DFT results

| crystal | space group | functional | remark | result |
|---|---|---|---|---|
| LiBaGdS3 | No. 63 | r²SCAN | - | cell volume per atom 24 Å³/atom |
| TlBaVS4 | No. 11 | r2SCAN+rVV10 | - | formation energy relative to the convex hull 0.0 meV atom⁻¹; cohesion energy 4.46 eV atom⁻¹; mass density 4.55 g/cc; formation energy with SOC -1.316 eV atom⁻¹ |
| AcHTe | No. 187 | r2SCAN+rVV10 | - | basal-plane hole effective mass 1.2 m_e; mh* along c 1.3 m_e |
| Ag2Au2Zn7 | No. 12 | r²SCAN | metallic, and in good metals electrons carry most of the heat | Pugh's ductility index (B/G) 3.83; longitudinal sound velocity 3.80 km/s; vt 1.67 km/s; mean sound velocity vm 1.89 km/s; Debye temperature θD 227 K; glass limit of κ_lat 0.65 W/mK |
| K3PuO4(OH)2·2H2O | No. 14 | r²SCAN | - | m*h (∥ [10−1]) 2.7 m_e; hole effective mass along b 4.8 m_e; effective mass of holes at an angle of 3° to [101] 8.8 m_e |
| Cs2CoPdO4 | No. 12 | r2SCAN+U+rVV10 | - | dNN(Co–O) 1.79 angstrom; dNN(Pd–O) 1.99 angstrom; dNN(Cs–O) 2.96 angstrom |
| RbTlPdBr4 | No. 47 | r2SCAN+rVV10 | - | formation energy -1.0 eV atom⁻¹ |
| Ca3B2N4 | Pnnm | r²SCAN | - | dNN(B–N) 1.33 angstrom; dNN(Ca–N) 2.32 angstrom |